Computed values

r²SCAN+rVV10 gives OH adsorbed on H-terminated Si(100)-(2×1) with one H per dimer atom (molecular adsorption, coverage 0.85 nm⁻²) (remark: a bond of the surface opens; some Bader basins are ill defined) a total Bader charge summed over the adsorbate atoms, net of nuclear charge of -0.84 e. rev-vdW-DF2 predicts that adsorbed CNH on the silicon-terminated (210) surface of TiSi (indexed with b < c < a) has a q_Bader(ads) of -1.39 e, a ΔΦ (after minus before adsorption) at one adsorbate per 0.97 nm² of -0.23 eV and a largest harmonic frequency of the adsorbed species of 3306 cm^-1. rev-vdW-DF2 predicts that CH2C/δ-Ni2Si(100) (Ni-terminated, axes b < a < c) has a q_Bader(ads) of -0.96 e, a ΔΦ (after minus before adsorption) at one adsorbate per 1.05 nm² of -0.23 eV and a largest harmonic frequency of the adsorbed species of 3075 cm^-1. rev-vdW-DF2 gives [Al(N(CH3)2)3I] adsorbed on a γ-TiAl(110) slab terminated by Al atoms a q_Bader(ads) of -1.15 e, a ΔΦ (after minus before adsorption) at one adsorbate per 1.83 nm² of -0.18 eV and a largest harmonic frequency of the adsorbed species of 3071 cm^-1. rev-vdW-DF2 predicts that CCHCHCHCHO* on Ni(111) has a q_Bader(ads) of -1.01 e, a ΔΦ (after minus before adsorption) at one adsorbate per 0.85 nm² of -0.78 eV and a largest harmonic frequency of the adsorbed species of 3017 cm^-1. r²SCAN+rVV10 predicts that hexafluorobutadiene adsorbed on amorphous SiO2 with 4.1 OH per nm² (molecular adsorption, coverage 0.69 nm⁻²) (remark: one small patch, and a learned potential made the glass; the surface is metastable, as it has a lower form) has a total Bader charge summed over the adsorbate atoms, net of nuclear charge of -0.02 e and a ΔE_vac on adsorption of 0.01 eV. rev-vdW-DF2 predicts that Ir(211) with adsorbed SiOC(CH3)(CHC(CH3)(O)) has a q_Bader(ads) of 0.46 e, a ΔΦ (after minus before adsorption) at one adsorbate per 1.09 nm² of -0.55 eV and a largest harmonic frequency of the adsorbed species of 3070 cm^-1. rev-vdW-DF2 predicts that dmap adsorbed on Ni/Si-terminated NiSi(111) precovered with 10.4 O per nm² (1.16 nm² cell, dmap: 1-dimethylamino-2-propoxide) (remark: the surface itself rearranges; the layer rearranges into a lower form than its reference; the layer has a lower arrangement that the search missed; the search may have missed a lower arrangement of the layer; may include a further rebuilding of the surface) has a q_Bader(ads) of -0.65 e, a work function change upon adsorption, ΔΦ of -1.61 eV and a largest harmonic frequency of the adsorbed species of 3100 cm^-1. rev-vdW-DF2 predicts that CH2CH2I* on Mo(110) (remark: some starts fell apart, so it may be short-lived) has a q_Bader(ads) of -0.57 e, a ΔΦ (after minus before adsorption) at one adsorbate per 1.12 nm² of 0.24 eV and a largest harmonic frequency of the adsorbed species of 3061 cm^-1. rev-vdW-DF2 gives H2 adsorbed on Rh(211) precovered with 2.2 (Cp) per nm² (1.78 nm² cell) (remark: the layer rearranges into a higher form than its reference, and a lower one may exist; it may split as it lands) a q_Bader(ads) of -0.04 e, a work function change upon adsorption, ΔΦ of 0.00 eV and a largest harmonic frequency of the adsorbed species of 2350 cm^-1. r²SCAN+rVV10 gives 1,3-dimethylimidazol-2-ylidene adsorbed on bare θ-TaN(0001), ending in Ta (molecular adsorption, coverage 1.12 nm⁻²) (remark: the surface is metastable, as it has a lower form) a total Bader charge summed over the adsorbate atoms, net of nuclear charge of -1.71 e and an adsorption-induced work function change of -1.68 eV. r²SCAN+rVV10 gives SiMe3(OEt) adsorbed on Si0.5Ge0.5(100)-(2×1), with one H on each dimer atom (molecular adsorption, coverage 0.82 nm⁻²) (remark: one random arrangement of the alloy) a total Bader charge summed over the adsorbate atoms, net of nuclear charge of -0.02 e and a ΔE_vac on adsorption of -0.15 eV.